MS2 predicts that SrBa3AsSe2I [Pm, #6] (remark: doubtful: it includes the strain energy of another functional's geometry) has a formation energy referenced to the P2/m phases of Ba4AsSe2I and Sr4AsSe2I of 10.86 meV per atom.